Computed values

the Si(111) surface with every top-layer Si capped by one OH, after 5.2 OH per nm² are exchanged for F (1.15 nm^2 surface supercell) was studied in r²SCAN+rVV10 (remark: from a provisional projection), where its mean ICOHP of the intact Si–Si back bonds before modification, for surface Si bonded to 1 F of the added atoms equals -5.62 eV and its mean ICOHP of the intact Si–Si back bonds after modification, for surface Si bonded to 1 added F equals -5.70 eV.